Computed values

[optB86b-vdW] bilayer of MoSiGeN4 (N-Si-N-Mo-N-Ge-N from the bottom) on WSi2N4 midway between AbBcBbA BcCaCcB and AbBcBbA CaAbAaC stacking, stacking sequence read from the bottom up, capital letters denote anions, lattice-matched by strain (remark: not checked against measurements): energy relative to AbBcBbA BcCaCcB stacking = 12.59 meV per unit cell, interlayer spacing between the facing atomic planes = 3.072 Å, electrostatic potential step (vacuum above minus below) = -566.6 mV